With DFT (PBEsol), we obtain for Mg2Pt9Ir (space group P4/mmm, tetragonal) an incompressibility of 239 GPa.